Computed values

- zinc blende GaN with In on 41.7% of the cation sites, stress-free, one quasi-random Ga28In20N48 cell: HSE06 on r²SCAN+rVV10 geometries (remark: this method missed its lab check) theoretical E_gap (counting any defect levels) 1.71 eV
- beta-gallium sesquioxide (space group No. 12), Ga–C complex (Ga_i–C_O), charge +1, on the Ga site with 4 O at 1.84 to 1.87 Å and the O site with 3 Ga at 1.84 to 1.94 Å, atom: Ga with 1 C at 1.82 Å, 3 O at 1.87 to 1.94 Å and 1 Ga at 2.52 Å, part of the defect: r²SCAN ΔSCF (remark: such values missed their lab check, which had only other elements) Ga 2p XPS chemical shift vs. the mean of all gallium sites in the defect-free crystal 0.05 eV, initial-state component of the Ga 2p XPS chemical shift, referenced to the mean of all gallium sites in the defect-free crystal 0.58 eV, final-state contribution to the Ga 2p core-level shift relative to the average over Ga sites in the perfect crystal -0.53 eV
- non-crystalline In–Ga–Zn oxide with [In]:[Ga]:[Zn] = 4:1:1, Zn atom (bonded to 4 O; 3.37 Å from the defect) at interstitial H (charge -1; as H on metal; nearest metals In at 1.9 Å, In at 2.2 Å, In at 2.5 Å, In at 2.6 Å and Zn at 3.2 Å): HSE06 on r²SCAN geometries (remark: such values missed their lab check; a learned potential made the glass; usually not the lowest form at this charge; includes a lasting rearrangement of the glass) ⁶⁷Zn NMR quadrupolar coupling parameter C_Q -21.9 MHz
- monoclinic (P21/c) Hf0.5Zr0.5O2 with Ti on 6.25% of the cation sites, clamped to the polar phase's (111) plane at +2% biaxial strain, in its own lowest orientation, one quasi-random Hf15Zr15Ti2O64 cell: r²SCAN+rVV10 effective coordination number around O 3.4, average length of bonds to O 2.120 Å
- single Sb atom on Se-deficient freestanding monolayer 1H-MoSe2, one Se atom removed from the top surface: HSE06+rVV10 on r²SCAN+rVV10 geometries (remark: the same calculation in r2SCAN+rVV10 missed its lab check) E_bind at the most favourable binding site, free-atom reference, positive when bound 3.99 eV, penetration transition-state energy vs. free atom 2.53 eV, ΔE_min (ref. adatom on pristine sheet) -3.64 eV, energy at the through-sheet saddle point with respect to an adatom on the defect-free sheet 2.88 eV
- amorphous phase of SiO2, reaction Si-O + HBr → Si-Br + H-O of one molecule with one Si-O bond, at one 1.62 Å bond picked for a low product, with the attacked Si bonded to 4 O, and the leaving O to 2 Si at an angle of 143° to the bond, before the molecule comes: r²SCAN+rVV10 (remark: a learned potential made the glass) partial charge of the attacked silicon from Bader analysis 3.26 e, QTAIM charge of the leaving O atom -1.62 e
- 4H-carborundum, Zn on the Si site, 4H, Si(h) site, neutral charge state, 2 unpaired electrons, defect concentration 1×10²⁰ cm⁻³, directionally averaged: r²SCAN + T-matrix and Boltzmann transport (remark: this method missed its lab check; leaves out scattering by the defect's spin or reorientation; rough, as its electronic state depends on the k-points) 200 K lattice thermal conductivity 289 W m⁻¹ K⁻¹, 400 K lattice thermal conductivity 127 W m⁻¹ K⁻¹, 600 K lattice thermal conductivity 87.6 W m⁻¹ K⁻¹
- slab model of the orthorhombic Pca21 ZrO2 (100) surface (free-standing, 6 cation layers), polar axis: c, adsorbed HF: 2 per face, cell area: 26 Å²: HSE06 on r²SCAN+rVV10 geometries (remark: not checked against measurements; sensitive to the arrangement of H; the k-mesh can miss a band edge) χ (bulk CBM, two-surface average) 2.91 eV
- fluorite-structured CoSi2(111)-Si surface with 1 C adatom/cell, as-cut d12 = 0.77 Å, second layer (Co), 147 Å² surface cell: LAK + Boltzmann transport (remark: the same calculation in r2SCAN missed its lab check on pure metals) degree of diffuse electron scattering, 1 - p (0 when purely specular) 0.525, resistivity increase due to surface scattering times film thickness, per surface, for thick films 10.01 μΩ cm nm, diffuse surface scattering cross section per defect 33.4 Å², defect contribution to resistivity times film thickness, relative to the clean surface and normalized to 1 defect/nm² 6.36 μΩ cm nm
- Cu (space group Fm-3m), Ti-Ti pair (Ti on Cu's site), 108-site supercell: r²SCAN d(Ti–Ti) in the lowest-energy structure found 4.40 Å
- dissociation of adsorbed CCHCH2CCCH2CH2CHO into adsorbed CCHCH2CCCH2CH2CO and H on Ru(0001): RPBE//rev-vdW-DF2 (remark: not checked against measurements) reaction energy E_rxn, non-interacting separate adsorbates -0.59 eV
- NH2/NH-terminated β-Si3N4(0001) (6.0 NH2/nm², 6.0 NH/nm²), etch step (*N)2(*NH)SiCl + HF(g) → (*N)2SiClF···*NH2 (HF adding across the Si-N back bond (to *NH)), 1.50 nm² surface cell: r²SCAN+rVV10 (remark: charges from the smooth valence density) sum of the Bader charges of the atoms from the gas phase at the TS -0.25 e, summed Bader partial charge of the atoms supplied by the gas (after reaction, before product desorption) -0.36 e
- gaseous Ge(OMe)3⁺, singlet, cation of: trimethoxogermanium: ωB97X-D3(BJ) Ge partial atomic charge (Hirshfeld) 0.88 e, charge on each OCH3 ligand (Hirshfeld) 0.04 e
- gas-phase dissociation Sb(vinyl) → Sb + C2H3: ωB97M-V//ωB97X-D3(BJ) (remark: not checked against measurements) 0 K bond dissociation energy 2.51 eV
- homogeneous gas reaction in which ZrCl4 and BH3 swap ligands to yield ZrHCl3 and BH2Cl: ωB97M-V//ωB97X-D3(BJ) (remark: not checked against measurements) ΔH_rxn at 298 K 95.9 kJ mol⁻¹, free enthalpy of reaction ΔrG at 100 °C and 1 bar 85.2 kJ mol⁻¹, free enthalpy of reaction ΔrG at 200 °C and 1 bar 82.2 kJ mol⁻¹, free enthalpy of reaction ΔrG at 300 °C and 1 bar 79.1 kJ mol⁻¹, free enthalpy of reaction ΔrG at 400 °C and 1 bar 76.0 kJ mol⁻¹
- amorphous In-Ga-Zn oxide (In:Ga:Zn = 2:2:1), O atom (bonded to 2 In, 1 Ga and 1 Zn; 3.78 Å from the defect) at interstitial H (charge -1; as a hydroxyl; nearest metals Zn at 2.3 Å, Ga at 2.4 Å, Ga at 2.4 Å, In at 2.8 Å and In at 2.9 Å): LAK on r²SCAN geometries (remark: such values missed their lab check; a learned potential made the glass; it may ionize in a larger cell; metals trap two of the electrons, and in HSE06 such forms are almost never as stable as charge +1) ¹⁷O quadrupole coupling C_Q (eQV_zz/h) -2.41 MHz
- monoclinic HfO2 (space group P21/c), Al on Hf's site, charge 0, spin 1/2, about C1 symmetry, nucleus: Al with 6 O at 1.85 to 2.10 Å, part of the defect, 2.1 Å from the atom with the most spin: r²SCAN on HSE06 geometries (remark: a lower, rearranged state exists) quadrupole coupling constant CQ(²⁷Al) 5.63 MHz, Voronoi spin population of the atom -0.008 electrons
- nickel monosilicide (NiSi) (space group No. 62), N at a vacancy trap on the Ni sublattice, N adjacent to 3 Si and 1 Ni, including the cost of creating the vacancy, NH3 as N source with H2 as by-product, elemental reservoir for the removed Ni: RPBE on rescaled r²SCAN geometries (remark: not checked against measurements) dissolution energy neglecting zero-point vibrations 3.17 eV, ZPE-corrected solution energy (ZPE from r2SCAN) 2.78 eV
- amorphous Al2O3 between Mo(110) electrodes with 6.2 more O per nm², O atom (bonded to 1 Al at 1.87 Å and 3 Mo at 2.06 to 2.29 Å; 2.9 Å from the defect's centre; 1.4 Å outside the electrode's outer plane) at interstitial H (1.1 Å outside the electrode's outer plane) in a stack: LAK ΔSCF on r²SCAN geometries (remark: atoms' shifts narrowly missed their lab check; one small model of the interface; the stack has a lower, rebuilt form; the shift's zero is unsure by a few tenths of an eV) O 1s XPS peak shift toward higher binding energy relative to the mean line of defect-free a-Al2O3 at 3–5.5 Å from the metal -1.34 eV
- isolated slab with 5 metal-atom layers built from bulk P21/c Hf0.5Zr0.5O2 in the (-111) orientation, ordering: alternating Hf/Zr planes, cell: 1×2, adsorbates: none: r²SCAN+rVV10 (remark: not checked against measurements) eff. coordination no., cation layer 1 from the surface, avg. of both faces 5.8, eff. coordination no., cation layer 2 from the surface, avg. of both faces 6.8, eff. coordination no., cation layer 3 from the surface, avg. of both faces 6.7
- amorphous phase of SrTiO3, reaction Ti-O + H2O → Ti-OH + H-O of one molecule with one Ti-O bond, local geometry of one site picked for a low-energy final state: 1.96 Å bond from the attacked Ti (5 O ligands) to the leaving O (bound to 2 Ti and 1 Sr, angles to the bond 103° and 121°): rev-vdW-DF2 on r²SCAN+rVV10 geometries (remark: the same calculation in r2SCAN+rVV10 missed its lab check on reaction energies; a learned potential made the glass; other bonds change too; the search is unsure in glasses with a metal; the attacked bond doesn't fully break) energy change on reaction, starting from the free gas and the gas-free glass (negative when favoured) -1.15 eV
- gaseous VMe2, name: dimethylvanadium: binary-encounter-Bethe (BEB) theory on Hartree-Fock orbitals with an ωB97M-V threshold (remark: not checked against measurements; Hartree-Fock's electronic state may differ from DFT's) maximum total electron ionization cross section σ_max 10.6 Å², electron ionization (EI) cross-section peak energy 71 eV
- zinc-blende InAs (space group F-43m), B on As's site, charge -2, no free-carrier scattering, 1e20 defects/cm³: HSE06 (partly with r²SCAN force constants) + T-matrix and Boltzmann transport (remark: the same calculation in r2SCAN missed its lab check on dopants that give free carriers; the defect's scattering is probably a little low) lattice thermal conductivity κL at 300 K including only the force-constant perturbation of the defect 21.5 W m⁻¹ K⁻¹
- adsorbate-free Mo (110) facet, C atom (in C2H5N; bonded to 3 H and N) of the adsorbed product of the step NMe2* → MeN=CH2* + H* (earlier: NMe2 is adsorbed alone), adsorbate coverage of 0.89 per nm²: r²SCAN on r²SCAN+rVV10 geometries (remark: the product may have lower forms) Bader effective charge of carbon in the ground state 0.34 e, q_Bader(C) with the core hole (hole charge included) -0.78 e, extra electrons in the adsorbate's Bader volumes with the core hole relative to the ground state (overestimate of charge transfer) 0.51